{"formula": "ZrAuGa", "sg": "Pnma", "case": "Zn substituting for Ga, 1 in 8", "xc": "MACE-MPA-0+D3(BJ) (machine-learned potential)", "remark": "doubtful: the cells may differ in a second way, such as a distortion that only some of them made, so their differences needn't come from the stated change", "substitution energy [eV]": 0.21}
{"formula": "GeSi3C3Sn", "sg": "Amm2", "case": "B_C center (4-fold site), 1 out of 12", "xc": "r2SCAN+D3(BJ)-ATM", "density of states within about 0.4 eV of the Fermi energy [states/eV per atom]": 0.060}